Simulation summary

- diamond cubic Si, defect pair of a substitutional germanium atom and interstitial carbon, q = +1, S = 1/2, approximate Cs symmetry: DD-PBE0 on HSE06 geometries (remark: sensitive to the k-mesh) net unpaired spin on all carbon atoms combined 0.46 electrons, net unpaired spin on all germanium atoms combined 0.00 electrons, net unpaired spin on all silicon atoms combined 0.54 electrons
- hydroxylated (101) face of α-cristobalite SiO2 with 4.9 OH nm⁻² present as single silanols, band of the O-H stretch of weakly hydrogen-bonded OH bonded to Si (the lower in wavenumber of 2 such; one mode per cell) at the reacting site before the step Hf-O-H* + ZrCl4 → Hf-O-ZrCl3* + HCl (earlier: HfCl4 binds at O-H and loses Cl as HCl, then H2O replaces the grafted group's Cl with OH, releasing HCl (three times)), A_cell = 1.6 nm²: rev-vdW-DF2 (remark: such values missed their lab check in r2SCAN+rVV10) harmonic vibrational wavenumber ν̃ 3530 cm-1
- the reaction SiC* → C* + Si* on Si-terminated PtSi(011) (axes b < a < c): r2SCAN+rVV10//rev-vdW-DF2 (remark: the same calculation in rev-vdW-DF2 missed its lab check) activation energy from the adsorbed reactant 1.26 eV
- Rh (Fm-3m), hafnium on a rhodium site at a coherent twin boundary (CTB) on (111): r2SCAN QTAIM charge of Hf in the site adjacent to the fault plane 1.76 e, d_min(Hf–X) at the site nearest the fault plane, X = any neighboring atom 2.713 Å, Q_Bader(Hf), far from the fault 1.76 e, Hf nearest-neighbour distance far from the fault plane 2.705 Å, defect relaxation volume away from the fault, in the bulk-like region 5.6 Å³
- gas-phase electron-impact dissociative ionization Mo(OH)4 + e⁻ → OH⁺ + Mo(OH)3 + 2e⁻: B2GP-PLYP-D3(BJ)//ωB97X-D3(BJ) (remark: not checked against measurements) reaction threshold energy from thermochemistry at 0 K 16.55 eV
- gaseous SiH4, name: silane: ωB97X-D3(BJ) Si Hirshfeld charge 0.28 e, net charge on each H atom from Hirshfeld population analysis -0.07 e
- corundum (Al2O3), rhodium substituting for aluminum, net spin moment: 2 μB for charge -2, 1 μB for charge -3: DD-r2SCAN (remark: one charge is never the lowest (negative U); a lower electronic state was found; such values missed their lab check) vertical photoionization energy for electron emission from charge state -3 3.78 eV, photon energy of vertical emission on hole capture at charge -3, if radiative 6.37 eV
- a free-standing (011) film of 8 cation layers cut from polar orthorhombic (Pca21) HfO2, polar axis c, with 3 NH3 taken up on each face per 37 Å² cell: LDA on r2SCAN+rVV10 geometries (remark: not checked against measurements; includes the effect of the field from its faces' net charge; rough, as the bare film leaves this phase) ΔE per adsorbed NH3 with respect to the clean film (negative when adsorption is favored) -1.103 eV
- Ga2Se3 monolayer in the α-In2Se3 structural family, relaxed from a polar start, fourfold metal below and sixfold above: PBEsol (remark: not checked against measurements) cell parameter a 3.771 Å, thickness measured from the bottom atomic plane to the top atomic plane 6.30 Å, height of the middle anion above the metals' mean 0.378 Å, vertical 2D polarization (up is positive) -10.42 pC/m, electrostatic potential jump across the slab, top minus bottom vacuum -1.177 V
- gaseous c-C4H2F4⁻, doublet, anion of: 3,3,4,4-tetrafluorocyclobutene: ωB97X-D3(BJ) net charge on each CH group from Hirshfeld population analysis -0.25 e, Hirshfeld charge on each C atom that bears no H 0.05 e, net charge on each F atom from Hirshfeld population analysis -0.15 e, sum of Hirshfeld atomic spin populations within each CH group 0.43, Hirshfeld spin population on each C atom that bears no H 0.05, per-atom F Hirshfeld spin population 0.01
- polar orthorhombic (Pca21) ZrO2 with Sc on 6.25% of the cation sites and compensating vacancies on 1.56% of the O sites, (111) film at +2% biaxial strain, one quasi-random Zr30Sc2O63 cell, uniform polarization reversal with the polar and spacer layers swapping roles: LDA (remark: not checked against measurements) polarisation switching barrier 17.2 meV per formula unit, end-point energy difference of the switching path (final minus initial) at fixed dopant arrangement 7.5 meV per formula unit, half of the polarisation reversal 2P_s along the c-axis 45.6 μC cm⁻²
- the reaction Hf(HN(CH3)2)(NH)* → Hf(NH)* + HN(CH3)2* on Hf/N-terminated HfN(100): harmonic transition-state theory on optB88-vdW//rev-vdW-DF2 (remark: the same calculation in rev-vdW-DF2 missed its lab check on barriers; the program warned about an electronic state) log₁₀ of the forward rate constant kf (s⁻¹) at 200 °C 4.2, log₁₀ of the forward rate constant kf (s⁻¹) at 300 °C 5.7, log₁₀ of the forward rate constant kf (s⁻¹) at 400 °C 6.7, common logarithm of the rate constant of the back reaction in s⁻¹ per site, at 300 °C and unit coverages 6.6